Calculated properties

At the HSE06+D3 level, C10H6Cl2N2S2 in P-1, no. 2 (under 2 GPa) shows a maximum distance from N to its first-shell neighbors of 1.373 Å and a volume strain ε_V of -12.30 %.
According to DFT (PBEsol), Pt2Co2GeSi3 in Pm (+1.8% shear strain between [001] and [010]) has a DOS near E_F (about ±0.2 eV) of 0.230 states/eV per atom, an E_strain of 1.577 meV per atom and a σ_shear of 2.089 GPa.
According to r2SCAN+D3(BJ), ZnCa2MgO4 in Pmm2, no. 25 has an E_form of -2.59 eV/atom.
According to HSE12s, BiNa2Rb in Pmmn, no. 59 has a calculated energy gap of 0.32 eV.
According to SCAN+rVV10, ordered Mo0.75W0.25O3 in Cm, no. 8 (remark: doubtful: it includes the strain energy of another functional's geometry) has an E_form of -2.15 eV/atom.
According to PBEsol+D3(BJ), wurtzite CdS in P63mc (+1% uniaxial strain along [1-100]) has a m_e* of 0.11 m_e. When unstrained CdS (P63mc) is measured, the electron mass is 0.2 m_e (0 K).
At the DFT (r2SCAN) level, Ni3Se4 (trinickel tetraselenide) in C2/m, no. 12 (with the lattice vectors of Pd3Se4) shows a DOS near E_F (about ±0.2 eV) of 0.699 states/eV per atom.
At the PET-OMat-S (machine-learned potential) level, thortveitite-type In2Ge2O7 in C2/m (+3% shear strain between [001] and [010]) shows an E_strain of 2.339 meV per atom and a σ_shear of 1.843 GPa.